Within a learned potential, on a structure that the potential relaxed and DFT didn't, MoOsSi (space group Pnma) is found to have a volume after relaxation with a machine-learning interatomic potential instead of DFT of 14.08 Å^3/atom, a MLIP formation energy (MLIP-relaxed structure, no DFT relaxation) of -0.243 eV/atom and a ML-potential decomposition energy (negative if stable, structure relaxed by the potential and not by DFT) of 50 meV/atom.
matlockite-type bismuth(III) oxybromide was studied in HSE06+D3, where its total magnetic moment per atom equals 0.00 μB/atom.